DFT (PBEsol) gives In7P3As3Sb [Imm2] (+3.38% shear strain between [100] and [001]) an energy difference ΔE with respect to the unstrained lattice of 3.483 meV/atom and a shearing stress of 1.187 GPa.
EAM (force field) gives C15 Co₂Zr (under biaxial strain of +0.5% in the (001) plane) an energy difference ΔE with respect to the unstrained lattice of 0.448 meV/atom and a mean in-plane stress (negative in compression) of 1.027 GPa.
PET-MAD-S 1.6 (machine-learned potential) gives GaBPAs [R3m] (+1.2% biaxial strain in the (0001) plane) an energy difference ΔE with respect to the unstrained lattice of 3.613 meV/atom and a mean in-plane stress (negative in compression) of 2.766 GPa.
MACE-MPA-0 (machine-learned potential) predicts that Sc₂YS₃ [P3̄m1, no. 164] (ε = -3% along [112̄0], all other strain components zero) has an energy difference ΔE with respect to the unstrained lattice of 9.252 meV/atom and a longitudinal stress in uniaxial tension (+) or compression (−) of -5.557 GPa.
r2SCAN meta-GGA gives AlCuSSe [I2₁2₁2₁, no. 24] (under biaxial strain of +1% in the (010) plane) an energy difference ΔE with respect to the unstrained lattice of 1.139 meV/atom and a mean in-plane stress (negative in compression) of 0.956 GPa.
DFT (PBEsol) gives WO₃ [P4̄2₁m, no. 113] ([110]–[001] shear strain: +4.5%) an energy difference ΔE with respect to the unstrained lattice of 5.424 meV/atom and a shearing stress of 2.753 GPa.
SevenNet-0 (machine-learned potential) predicts that Co₂RuMgC [P4/mmm, no. 123] (under biaxial strain of +3% in the (001) plane) has an energy difference ΔE with respect to the unstrained lattice of 18.40 meV/atom and a mean in-plane stress (negative in compression) of 7.820 GPa.
optB88-vdW predicts that SnMg₆SiNF [F4̄3m, no. 216] (uniaxial [111] strain of -0.8%) has an energy difference ΔE with respect to the unstrained lattice of 0.314 meV/atom and a longitudinal stress in uniaxial tension (+) or compression (−) of -0.764 GPa.